First-principles data

crystal	space group	functional	remark	calculated band-gap energy [eV]
DyNi4Si	Cmmm	r2SCAN	4f levels left out	0.00